Simulation summary

## amorphous SiO2 with Si-CH3 at a density of 4.1 nm⁻², one impact of a neutral 25 eV Xe atom, incident along the normal, on a line that passes 0.98 Å from H 1.2 Å above the top and 1.54 Å from H 1.4 Å above the top, slab at 0 K
PBEsol on r²SCAN geometries results
remark: not checked against measurements; a longer run might end differently; one trajectory, not a mean; a learned potential made the glass
lasting energy change (of the relaxed slab holding the Xe and whatever left it, at rest, over the untouched slab and the free projectile): 1.55 eV